| crystal | space group | system | theory | ionisation energy [eV] |
|---|---|---|---|---|
| CsTlClBr(110) slab | P4mm | 13.7 Å thick | PBEsol | 5.2 |